Computed values

Task: estimate the r2SCAN result for Ga4BAs5 [I-4m2] (on the lattice of Ga4BP5).
Answer: mean nearest-neighbour distance 2.268 Å and avg. NN distance at the As site (4 neighbors) 2.289 Å

Task: estimate the r2SCAN result for IrBiSe [#198] (on the lattice of IrBiS).
Answer: mean nearest-neighbour distance 2.541 Å and avg. NN distance at the Se site (4 neighbors) 2.540 Å

Q: What does HSE06 give for In₃AlP₃Sb [#8] (on the lattice of Ga3AlP3Sb)?
A: The mean nearest-neighbour distance is 2.379 Å and the avg. NN distance at the In site (4 neighbors) is 2.500 Å.

Q: What does r2SCAN give for Al₂S₂Se [#44] (on the lattice of Ga2S2Se)?
A: The mean nearest-neighbour distance is 2.303 Å and the avg. NN distance at the Al site (4 neighbors) is 2.304 Å.

Task: estimate the r2SCAN result for TiAuB [Cmcm] (on the lattice of TiCuB).
Answer: mean nearest-neighbour distance 2.042 Å and avg. NN distance at the Au site (10 neighbors) 2.626 Å

Task: estimate the r2SCAN result for Ti₂InC [#194] (+3.6% biaxial strain in the (10-10) plane, other dimensions held).
Answer: mean nearest-neighbour distance 2.376 Å, minimum first-shell distance around In 3.132 Å and longest In bond length in the first coordination shell 3.244 Å

Q: What does r2SCAN give for Ga₃AlN₂P₂ [#156] (on the lattice of Ga3AlN2As2)?
A: The mean nearest-neighbour distance is 2.104 Å and the avg. NN distance at the P site (4 neighbors) is 2.323 Å.

Task: estimate the r2SCAN result for CsAgI₂ [#129] (on the lattice of CsAgBr2).
Answer: mean nearest-neighbour distance 2.957 Å and average I-site bond length (first coordination sphere) 2.862 Å

Task: estimate the rVV10 result for ZrTe2 [P63mc] (on the lattice of TiTe2).
Answer: mean nearest-neighbour distance 2.891 Å and avg. NN distance at the Zr site (6 neighbors) 2.893 Å

Task: estimate the r2SCAN result for Hf₃V₃C₂N₄ [#156] (on the lattice of Ti3V3C2N4).
Answer: mean nearest-neighbour distance 2.068 Å and avg. NN distance at the Hf site (6 neighbors) 2.156 Å

Q: What does PBEsol give for Ba3Ca [I4/mmm] (on the lattice of Ba3Sr)?
A: The mean nearest-neighbour distance is 4.324 Å and the avg. NN distance at the Ca site (12 neighbors) is 4.324 Å.

Task: estimate the r2SCAN result for NiAs-type niobium monosulfide [#194] (+3% biaxial strain in the (10-10) plane, other dimensions held).
Answer: mean nearest-neighbour distance 2.573 Å, minimum first-shell distance around Nb 2.573 Å and longest Nb bond length in the first coordination shell 2.581 Å

Task: estimate the r2SCAN result for Cd₂Ni₃Si [#166] (on the lattice of Mg2Ni3Si).
Answer: mean nearest-neighbour distance 2.449 Å and avg. NN distance at the Cd site (16 neighbors) 2.843 Å

Task: estimate the r2SCAN result for ScInAl₂N₄ [#166] (-3.6% biaxial strain in the (0001) plane, other dimensions held).
Answer: mean nearest-neighbour distance 2.072 Å, minimum first-shell distance around In 2.241 Å and longest In bond length in the first coordination shell 2.241 Å

Q: What does r²SCAN+D3(BJ) give for WVSe₃Te [#156] (on the lattice of WMoSe3Te)?
A: The mean nearest-neighbour distance is 2.557 Å and the avg. NN distance at the V site (6 neighbors) is 2.575 Å.

Task: estimate the r2SCAN result for CaZrP₂O₈ [#12] (on the lattice of SrZrP2O8).
Answer: mean nearest-neighbour distance 1.653 Å and avg. NN distance at the Ca site (6 neighbors) 2.546 Å

Q: What does HSE06 give for Ba₂LaNbO₆ [#12] (+2% uniaxial strain along [100], other dimensions held)?
A: The mean nearest-neighbour distance is 2.181 Å, the minimum first-shell distance around La is 2.385 Å and the longest La bond length in the first coordination shell is 2.429 Å.

Task: estimate the r2SCAN result for TaRu₄CN₄ [#156] (on the lattice of TaMo4CN4).
Answer: mean nearest-neighbour distance 2.058 Å and avg. NN distance at the Ru site (6 neighbors) 2.224 Å

Q: What does r2SCAN give for PtAgCu [#107] (on the lattice of AuAgCu)?
A: The mean nearest-neighbour distance is 2.666 Å and the avg. NN distance at the Pt site (12 neighbors) is 2.803 Å.

Task: estimate the HSE06 result for In₂Al₂SbAs₃ [#115] (+1.5% uniaxial strain along [001], other dimensions held).
Answer: mean nearest-neighbour distance 2.581 Å, minimum first-shell distance around As 2.511 Å and longest As bond length in the first coordination shell 2.651 Å

Task: estimate the r2SCAN result for GaAl₃N₃As [#6] (+1.6% uniaxial strain along [100], other dimensions held).
Answer: mean nearest-neighbour distance 1.974 Å, minimum first-shell distance around N 1.866 Å and longest N bond length in the first coordination shell 2.157 Å

Q: What does r2SCAN give for RbAgC₂ [#123] (on the lattice of KAgC2)?
A: The mean nearest-neighbour distance is 1.894 Å and the avg. NN distance at the Rb site (8 neighbors) is 3.070 Å.

Q: What does r2SCAN give for Tl₂HSBr [#99] (on the lattice of Tl2HSI)?
A: The mean nearest-neighbour distance is 2.481 Å and the avg. NN distance at the Br site (18 neighbors) is 4.001 Å.

Task: estimate the r2SCAN result for Hf2S [P63/mmc] (+2.4% uniaxial strain along [11-20], other dimensions held).
Answer: mean nearest-neighbour distance 2.635 Å, minimum first-shell distance around Hf 2.635 Å and longest Hf bond length in the first coordination shell 2.648 Å